First-principles data

Compound  System  Functional  Remark  Charge state of lowest formation energy for EF from Ev to Ec of monolayer MoS2 [e]
an O dangling bond (backed by three Hf) with Cl in place of the O near the interface of amorphous HfO2 on monolayer MoS2  2.0 Å into the amorphous HfO2 from interface 1  r²SCAN+rVV10  one site in one model; shallow levels aren't counted  0.00